Calculated properties

r2SCAN with HSE06 band edges gives a silicon antisite on the magnesium site (SiMg) in Ca4MgSi2N6 [#70] (remark: further charges may be stable) a zero-phonon line energy E_ZPL for capture of a hole by the defect with charge 0 of 2.33 eV, a Franck–Condon shift for hole capture at charge 0 of 1.48 eV, a mean phonon energy Eph for capture of a hole by the 0 charge state of 44 meV, a Huang–Rhys factor S (lower bound, hole capture, q = 0) of 33.5, a classical activation energy for non-radiative capture of a hole by the defect with charge 0 of 0.12 eV and a peak emission energy Eem for hole capture at charge 0 (if radiative) of 0.85 eV. DFT (r2SCAN) predicts that the Ba2Cd(HPO4)2(H2PO4)2(011) surface [#14] (top layer H (out of BaHO2), then BaO2 (out of BaHO2) and HO) has a surface formation energy of 0.37 J/m². DFT (r2SCAN) predicts that the Ca2In(101) surface [#62] (top layer Ca, then In and Ca) has a surface formation energy of 0.72 J/m². r2SCAN+rVV10 with HSE06 band edges predicts that Fe on Zn's site in Cd2ZnSe3 [Imm2] has a donor level (0/1+) above Ev of 0.76 eV and a donor level (0/1+) below Ec of 0.95 eV. r2SCAN with HSE06 band edges gives S vacancy in Ag4HgGe2S7 [Cc] (site 4a at 0.39 0.19 0.61, in the growth that favours it most) (remark: further charges may be stable) a formation energy with the Fermi level at midgap of 0.91 eV. r2SCAN+rVV10 with HSE06 band edges predicts that hydrogen in an interstitial position (H_i) in La4N2Se3 [#15] has a transition level (1-/1+) above Ev of 1.76 eV and a transition level (1-/1+) below Ec of 0.63 eV. DFT (r2SCAN) gives the ordered Cd0.2Zn0.8O(100) surface [#119] (top layer CdZn4O5, then CdZn4O5, from the bulk band edges) an EA of 5.24 eV. r2SCAN+rVV10 with HSE06 band edges predicts that an oxygen vacancy (VO) in C14H11LiO4 [#2] (2i site, fractional coordinates 0.34, 0.66, 1.0, in equilibrium with the competing phases the host would decompose into) (remark: further charges may be stable) has a formation energy with the Fermi level at midgap of 0.66 eV. DFT (r2SCAN) predicts that the YB(100) surface [#62] (top layer Y, then Y and 2 B) has a surface formation energy of 1.46 J/m². DFT (r2SCAN) gives the (101) surface of HfCoGe [Pnma] (ending in Ge over 2 Hf) an outward relaxation of surface Ge atoms relative to the slab center of 0.01 Å. hybrid DFT (HSE06) predicts that a complex of sulfur substituting for oxygen and iron substituting for gallium (SO–FeGa) in monoclinic Ga2O3 has a binding energy for Fermi energy at mid-gap (positive = bound) of 0.00 eV, a binding energy for Fermi energy at the conduction band edge (positive = bound) of 0.18 eV and a binding energy for neutral pair from neutral constituents (positive = bound) of 0.00 eV. DFT (r2SCAN) predicts that diffusion of interstitial hafnium in diamond-cubic Si (net charge 0, unpaired electrons: 2) (remark: If the spin changes on the way, to 0 unpaired electrons, the barrier in HSE06 could be as low as 2.17 eV) has a 3D migration energy barrier Em of 2.26 eV. DFT (r2SCAN) gives the ErAuAl(001) surface [#62] (top layer Er, then Au) a directionally averaged tensile surface stress of 2.1 N/m. r2SCAN with HSE06 band edges predicts that aluminum substituting for zinc (AlZn) in ordered ZnSe0.75S0.25 [#215] (at the allowed chemical potentials that minimize its formation energy) has a formation energy with the Fermi level at midgap of -0.15 eV. r2SCAN+rVV10 with HSE06 band edges gives Nb on W's site in WS2 [P-6m2] (site 1a at 0 0 0, in the growth that favours it most) (remark: further charges may be stable) a charge-state 0 formation energy (EF at the VB maximum) of 0.31 eV and a charge-state -1 formation energy (EF at the VB maximum) of 0.43 eV. hybrid DFT (HSE06) gives the RbGdTe4(101) surface [#125] (top layer Te, then Te, from the bulk band edges) an E_vac − E_VBM of 4.30 eV. DFT (r2SCAN) predicts that the (010) surface of MgIn2F4 [C2/c] (ending in 2 In over 2 F and MgF2, from the bulk band edges) has an EA of 2.93 eV. DFT (r2SCAN) gives a neutral O vacancy in Ba2In2O5 [Ima2] (site 8c at 0.14 0.05 0.47, O-rich) an unrelaxed E_form of 3.80 eV and a ΔM_net of 0.0 μ_B. r2SCAN+rVV10 predicts that S and Sn on each other's sites in SnS [#63] (charge: 0) (remark: ends as another defect, in which an exchanged atom lies far from the site that it was given) has a formation energy of a close antisite pair of 2.67 eV. r2SCAN+rVV10 gives the Ba4P2O(112) surface [#139] (top layer a half-occupied layer of Ba, then Ba) an outward relaxation of surface Ba atoms relative to the slab center of -0.25 Å. DFT (r2SCAN) gives the Cu2GeS3(010) surface [#44] (top layer CuS, then GeS) an outward relaxation of surface Cu atoms relative to the slab center of -0.52 Å and an outward relaxation of surface S atoms relative to the slab center of 0.05 Å. hybrid DFT (HSE06) gives the (100) surface of CaNbF6 [C2/m] (ending in F over CaNbF4, from the bulk band edges) an EA of 3.45 eV. r2SCAN+U predicts that the (110) surface of ZnNi9O10 [P-1] (ending in ZnNi4O5 over Ni5O5, from the bulk band edges) has an E_vac − E_VBM of 5.13 eV. DFT (r2SCAN) predicts that the NaHF2(101) surface [#58] (top layer F, then NaH) has an outward relaxation of surface F atoms relative to the slab center of -0.11 Å.